ωB97M-V//r2SCAN+rVV10 predicts that the reaction O-H* + Ru(EtCp)2 → O-Ru(EtCp)* + EtCpH (Ru(EtCp)2 = bis(ethylcyclopentadienyl)ruthenium) at a full inhibitor layer of butanoic acid (bound by nPrCOOH + OH* → C4H7O2* + H2O; 0.7 per nm²) on methyl-functionalized amorphous SiO2 (model of SiOCH) with 2.8 Si-CH3/nm² and 1.4 OH/nm² (1.45 nm² cell) (remark: not checked against measurements; one patch of a glass that a learned potential made; the slab may have a lower form) has an ETS − E(separated reactants) of 1.99 eV, a ΔE‡ (from the adsorbed state) of 2.78 eV, a transition-state energy difference between the inhibited and uninhibited surfaces (inhibited − uninhibited, each at its best site) of 0.55 eV, a final-state energy with products adsorbed, relative to reactants at infinite separation of 1.17 eV and a net reaction energy with reactants and products at infinite separation of 2.54 eV.